DFT results

mTASK run on Ag2CdGeTe4 [I-4, #82] finished: electron effective mass m* = 0.10 m₀
HSE06 hybrid DFT run on TlLaCu2Cl6 [R-3, #148] finished: R(589 nm) = 8.790 %, refractive index n (λ = 589 nm) = 1.843, imaginary part of the refractive index at 589 nm = 0.000, refractive index n (λ = 193 nm) = 1.907, imaginary part of the refractive index at 193 nm = 0.244
r²SCAN+SOC run on NaMgSb [P4/nmm, #129], substitutional Te on the Sb site (Te_Sb), 1-in-16 replacement (remark: doubtful: it includes the strain energy of another functional's geometry) finished: substitution energy E_sub = 0.19 eV
vdW-DF-cx run on SrPt6Ga4 [P-6m2, #187], substitutional Hg on the Ga site (Hg_Ga) (9-fold site), 1-in-12 replacement (remark: doubtful: it includes the strain energy of another functional's geometry) finished: substitution energy E_sub = 1.67 eV
DFT (PBEsol) run on ZnPb3S4 [Pm-3m, #221] finished: cell volume per atom = 23.5 Å³ per atom
HSE06+D3(BJ) run on TaW2SnS8 [Cm, #8], nanosheet, 1L finished: density of states within about 0.2 eV of the Fermi energy = 0.263 states/eV per atom
DFT (PBEsol) run on Cs2CuAuBr6 [I4/mmm] finished: electron effective mass m* = 0.28 m₀
HSE06 hybrid DFT run on ScOBr, Ti substituting for Sc in a sheet, 1 in 8 finished: CBM depth below vacuum = 3.75 eV
HSE06 hybrid DFT run on rocksalt SrPo, (001)-oriented surface, 13.5-Å-thick slab finished: average nearest-neighbor distance = 3.383 angstrom, extent of the slab's atomic coordinates along the surface normal = 10.45 angstrom, shortest interatomic distance d_min = 3.339 angstrom
r2SCAN meta-GGA run on zincblende CdS, substitutional Cr on the Cd site (Cr_Cd), 1-in-16 replacement (remark: doubtful: the run may have ended in a false, metastable or unconverged electronic or spin state) finished: substitution energy E_sub = 0.85 eV
DFT (PBEsol) run on Zr4TiN5 [I4/m], (110) surface, 15.1 Å film finished: surface energy per unit area = 2.40 J/m²
HISS run on ordered Sc0.25In0.25Al0.5N [C2/m, #12] finished: theoretical energy band gap = 3.83 eV